{"compound": "monoclinic ZrO2", "space_group": "P21/c", "system": "complex of a Nb substitutional on Zr and a Mg substitutional on Zr, charge -2, spin 1/2, about C1 symmetry, nucleus: Zr with 7 O at 2.06 to 2.28 Å, 3.44 Å from the atom with the most spin", "method": "r2SCAN on HSE06 geometries", "remark": "hardly checked against measurements for such a metal; the isotropic part is numerically unsure by about 3 MHz; the isotropic part lacks core polarization; in a test radical the isotropic part was over 25% off the all-electron value", "a_iso(⁹¹Zr) [MHz]": -9.79}
{"compound": "ordered Hf0.5Zr0.5O2", "space_group": "Pc", "system": "complex of a W substitutional on Hf and a Ga substitutional on Hf, polar orthorhombic phase, Hf and Zr in alternate (001) planes, charge -1, spin 1, about C1 symmetry, nucleus: Zr with 7 O at 2.08 to 2.29 Å, 3.38 Å from the atom with the most spin", "method": "DD-PBE0 on HSE06 geometries", "remark": "hardly checked against measurements for such a metal; the isotropic part is numerically unsure by about 3 MHz; the isotropic part lacks core polarization", "a_iso(⁹¹Zr) [MHz]": -6.41}